DFT results

With r2SCAN on HSE06 geometries, we obtain for Nb on Zr's site next to a vacancy of O in monoclinic ZrO2 (space group P21/c) (charge -2, spin 1/2, on the O site with 4 Zr at a mean 2.21 Å, about C1 symmetry, nucleus: Zr with 6 O at 2.02 to 2.35 Å, 3.13 Å from the atom with the most spin) (remark: hardly checked against measurements for such a metal; the isotropic part lacks core polarization; in a test radical the isotropic part was over 25% off the all-electron value) an axial hyperfine parameter b of ⁹¹Zr (defined by A∥ = a + 2b) of -0.95 MHz.